Simulation summary

## Zr4CoNi3Si4 in Pm, no. 6
MS-PBEl results
remark: doubtful: it includes the strain energy of another functional's geometry
energy of mixing from ZrCoSi and ZrNiSi in the Pnma structure: 4.818 meV/atom